Calculated properties

Crystal	System	Theory	Remark	Infrared intensity (per cell, field normal to the surface) [km/mol]
low-cristobalite SiO₂(101) (single-silanol coverage: 4.9 nm⁻²)	band of the Si-O stretch of O bonded to Ru and Si (one mode per cell) at the reacting site after the step O-H* + RuCp2 → O-Ru(C5H5)* + CpH, 1.6 nm² supercell	r²SCAN+rVV10	not checked against measurements; the product may have lower forms	240